rhombohedral Ni2PbPtO6 in R3, neutral Li_i, 40-atom cell, chemical potentials of the pure elements by r2SCAN -> formation enthalpy -1.96 eV
orthorhombic Ti3SnC in Cmcm, neutral Sn_C, 30-atom cell, chemical potentials of the pure elements by r2SCAN -> formation enthalpy 6.74 eV